DFT results

Calculations on Hf_i in cubic WN (Pm-3m, #221) with r2SCAN (remark: not checked against measurements) yield an E_sol(Hf) vs. bulk Hf of -1.27 eV.
With HSE06 (partly with r2SCAN force constants) + T-matrix, we obtain for P_i in periclase (MgO) (in the q = +3 charge state) (remark: not checked against measurements; the defect's scattering is probably a little low; a charged defect's resonance can depend on the cell's size) a lowest frequency of resonant phonon scattering, identified from phase shifts, sharp or broad of 4.9 THz.
With RPBE//rev-vdW-DF2, we obtain for the reaction Ir(MeCp)(cod)* → Ir(cyclo[C(CH2)CHCHCHCH])(cod)* + H* on Ir(211) precovered with 1.1 (MeCp) per nm² (1.82 nm² cell, cod: 1,5-cyclooctadiene) (remark: it binds differently on the clean surface) a ΔEa,app (covered − clean), with gas-phase reference states of 0.89 eV.
With RPBE at r2SCAN's lattice, we obtain for the V_O–Si_La center in A-type La2O3 (charge +1, at a 4-fold site of O, C1 but nearly Cs symmetry, local vibrational mode: the 3rd highest of 3, mainly a stretch of O-Si) (remark: its lab check passed, but had no case like this) a harm. freq. of 609 1/cm.
With HSE06, we obtain for the Y_Al–B_Al center in w-AlN (charge +1, spin 1/2, about Cs symmetry, nucleus: Al with 4 N at 1.87 to 1.89 Å, 4.61 Å from the atom with the most spin, mean of 2 alike) (remark: the isotropic part lacks core polarization) a ²⁷Al isotropic hyperfine coupling constant of 3.30 MHz and a ²⁷Al anisotropic hyperfine constant b (A∥ = a + 2b) of 1.17 MHz.
Calculations on the reaction CoH* + H* → Co* + H2* on Co/Si-terminated CoSi2(110) with rev-vdW-DF2 (remark: this method puts whole depositions too far uphill) yield a reaction energy for separately adsorbed reactants and products of 0.00 eV.
With HSE06 on r2SCAN geometries, we obtain for Zn_Ga at the Ga core of the Lomer edge dislocation in cubic GaAs (F-43m, #216) (Burgers vector 1/2⟨110⟩, line along ⟨110⟩, glide plane (001), core structure: 5/7 ring, one defect per 16.0 Å of line) (remark: not checked against measurements; includes the potential of a charged line, which depends on the cell; the crystal between the cell's cores is strongly sheared) a charge transition level ε(+1/-1) at the dislocation core, relative to the bulk VBM of 0.43 eV.
Calculations on the aqueous cleavage of the Si-O bond of Si(OSiH3)F2-OSiH3 (a cluster model of SiO2) by F⁻ (1 further explicit water, etchant at 1 mol/L, associative path) with ωB97M-V/SMD//B3LYP-D4 (remark: this method missed its lab check; with so few waters the barrier may be far off) yield a ΔG‡ component at 25 °C from the electronic energy in vacuum of 97.9 kJ mol⁻¹, a continuum solvation component of the Gibbs free energy barrier at 25 °C of -13.6 kJ mol⁻¹, a ΔZPE term of the free-energy barrier ΔG‡ at 25 °C of -6.3 kJ mol⁻¹, a thermal enthalpy contribution to the Gibbs free energy of activation at 25 °C of -5.8 kJ mol⁻¹ and a −TΔS‡ at 25 °C of 13.7 kJ mol⁻¹.
Calculations on the transition state of the gas-phase reaction CoCp(CO)2 + SiF(OSiH3)3 → CoF(CO)2 + Si(OSiH3)3(cyclo[CHCHCHCHCH]) (singlet path, step 2 of 2; second reactant: a molecular model of a fluoride; surface modeled: silica) with ωB97X-D3(BJ) (remark: another of the model's groups binds in the highest saddle, which may lie too low) yield a cobalt–carbon distance for the bond that the reaction cleaves of 2.04 Å, a bond order (Mayer) of the Co–C bond broken on going from reactants to products of 2.36, a silicon–fluorine distance for the bond that the reaction cleaves of 1.96 Å, a bond order (Mayer) of the Si–F bond broken on going from reactants to products of 0.46, a distance between the Co and F atoms that become bonded in the reaction of 2.00 Å and a Co-F MBO (bond formed on reaction) of 0.38.
Calculations on an S atom (bonded to H and C, and to Ge of the surface) of intact adsorbed MeSH on bare (100)-oriented germanium surface with asymmetric dimers in a primitive (2×2) pattern (θ = 0.78 nm⁻²) with r2SCAN ΔSCF on r2SCAN+rVV10 geometries (remark: not checked against measurements) yield an initial-state part of the S 2p3/2 shift (relative to S bonded to H and C in gaseous MeSH) of 2.51 eV.
With optB88-vdW//rev-vdW-DF2, we obtain for dissociation of adsorbed SiH2I2 into SiH2I* and I* on Si-terminated WSi2(112) (tetragonal phase) bearing 4.0 N(CH3)2 per nm² (A = 1.24 nm²) (remark: the same calculation in rev-vdW-DF2 missed its lab check on clean surfaces' barriers; the barrier may be too high, as the path starts above the reactants' lowest state; the saddle has no imaginary mode on a rigid slab; the layer rearranges into a higher form than its reference, and a lower one may exist) an activation barrier relative to the adsorbed reactant of 0.84 eV, a reverse reaction barrier with respect to separately adsorbed products of 1.77 eV and an Ea,app (from the gas-phase reactant) of 0.32 eV.
With RPBE + harmonic transition-state theory on rescaled rev-vdW-DF2 geometries and vibrations, we obtain for outward H diffusion at W(100) (without tunnelling corrections, from the most favourable site 2.15–4.3 Å deep to the most favourable one in the first 2.15 Å below the surface, 1.2 H atoms/nm²) (remark: the same calculation in rev-vdW-DF2 missed its lab check) a log10 k (k in s⁻¹) at 200 °C of 10.0, a log10 k (k in s⁻¹) at 300 °C of 10.6 and a log10 k (k in s⁻¹) at 400 °C of 11.0.
With r2SCAN+rVV10, we obtain for a gain peak (mostly the O-H stretch of hydrogen-bonded OH bonded to Si) in the infrared difference spectrum (after less before, reacting groups only, field normal to the surface, 20 cm-1 line width) of the step Hf-O-H* + TiCl4 → Hf-O-TiCl3* + HCl (earlier: HfCl4 binds at O-H and loses Cl as HCl, then H2O replaces the grafted group's Cl with OH, releasing HCl (three times)) on α-cristobalite SiO2(101) surface with 4.9 single silanol groups per nm² (simulation cell of 1.6 nm²) (remark: not checked against measurements; the product may have lower forms) a per-cell gain in infrared absorption intensity, given as that of one equally tall line of 140 km/mol.
Calculations on an O atom (bonded to 4 In; 3.23 Å from the defect) at interstitial H (charge +1; as a hydroxyl; nearest metals In at 2.6 Å, In at 2.8 Å, In at 2.9 Å, In at 2.9 Å and In at 3.1 Å) in amorphous In-Zn oxide (In:Zn = 5:1) with LAK on r2SCAN geometries (remark: such values missed their lab check; a learned potential made the glass) yield a nuclear quadrupole coupling constant C_Q of ¹⁷O of 1.84 MHz.
With LDA on PBEsol geometries, we obtain for amorphous Ta48Si12C40 (melt-quenched) (remark: some light atoms bonded to each other; a learned potential made the glass) an electronic DOS N(εF) per atom of 0.35 states/(eV atom).
With LAK on r2SCAN geometries, we obtain for an H atom (neighbours Zn at 1.62 Å (which has 3 O), In at 2.11 Å (6 O); nearest O at 2.48 and 2.64 Å) at an O vacancy with one H 2.2 Å away (charge -1; as H on metal; the missing O was bonded to 2 Ga and 1 Zn; the metals nearest to the vacant site are Ga at 1.6 Å, Ga at 1.6 Å, Zn at 2.1 Å, Ga at 3.2 Å and Zn at 3.4 Å) in amorphous phase of InGaZnO4 (3 K/ps quench) (remark: such values missed their lab check, which had only other elements; a learned potential made the glass; metals trap two of the electrons, and in HSE06 such forms are almost never as stable as charge +1) a NQCC C_Q for ²H of 0.047 MHz and an asymmetry parameter η of the electric field gradient tensor of 0.43.